Simulation summary

| Crystal | Case | Method | Remark | Initial-state ΔBE(Ga 1s) vs. the Ga mean in the defect-free film [eV] | Initial-state chemical shift of the Ga 1s XPS binding energy from the same atom's defect-free value [eV] |
|---|---|---|---|---|---|
| reduced-density amorphous InGaZnO4 (ρ = 5.53 g cm⁻³) | Ga atom (bonded to 4 O; 3.89 Å from the defect) at interstitial H (charge +1; as a hydroxyl; nearest metals Zn at 2.5 Å, Ga at 2.7 Å, In at 2.8 Å, Zn at 2.9 Å and Zn at 3.0 Å) | r2SCAN | not checked against measurements; a learned potential made the glass; without the cell's charged background, about 0.2 eV higher per unit of positive charge; with the core hole its sign may differ | 0.36 | 0.12 |
| amorphous Ga2O3 | Ga atom (with a share of the trapped electrons; neighbours O at 1.90, 1.94 and 1.99 Å; nearest metal Ga at 2.46 Å; 1.87 Å from the defect) at an O vacancy (charge 0; the missing O was bonded to 3 Ga; nearest metals Ga at 1.7 Å, Ga at 1.9 Å, Ga at 3.1 Å, Ga at 3.2 Å and Ga at 3.7 Å) | r2SCAN | not checked against measurements; a learned potential made the glass; includes a lasting rearrangement of the glass; with the core hole its sign may differ | 0.01 | -0.34 |
| amorphous In-Ga-Zn-O (In:Ga:Zn = 2:1:1) | Ga atom (bonded to 4 O; 3.14 Å from the defect) at interstitial H (charge +1; as a hydroxyl; nearest metals Zn at 2.4 Å, Ga at 2.5 Å, In at 2.7 Å, Zn at 2.8 Å and Ga at 3.1 Å) | r2SCAN | not checked against measurements; a learned potential made the glass; without the cell's charged background, about 0.2 eV higher per unit of positive charge; with the core hole its sign may differ | 0.15 | 0.02 |
| amorphous In-Ga-Zn oxide (In:Ga:Zn = 1:3:2) | Ga atom (bonded to 5 O; 3.68 Å from the defect) at an O vacancy holding one H (charge -1; as H on metal; the missing O was bonded to 1 Ga and 3 Zn; nearest metals Ga at 1.6 Å, Zn at 1.6 Å, Ga at 2.0 Å, Ga at 3.2 Å and Ga at 3.3 Å) | r2SCAN | not checked against measurements; a learned potential made the glass; it may ionize in a larger cell; metals trap two of the electrons, and in HSE06 such forms are almost never as stable as charge +1; without the cell's charged background, about 0.2 eV higher per unit of positive charge; with the core hole its sign may differ | -0.24 | -0.16 |
| amorphous In-Ga-Zn-O (In:Ga:Zn = 1:2:1) | Ga atom (bonded to 5 O; 3.94 Å from the defect) at interstitial H (charge -1; as H on metal; nearest metals Zn at 1.7 Å, In at 2.0 Å, In at 2.6 Å, Zn at 3.0 Å and Ga at 3.1 Å) | r2SCAN | not checked against measurements; a learned potential made the glass; usually not the lowest form at this charge; without the cell's charged background, about 0.2 eV higher per unit of positive charge; with the core hole its sign may differ | 0.03 | -0.08 |